Simulation summary

Crystal, Space group, Case, Method, DOS within ~0.4 eV of E_F [states/eV per atom]
Ta2NbV2N5, P3m1, "Mo replacing vanadium (site 1 of 2), 1/8 substitution", r2SCAN+SOC, 0.109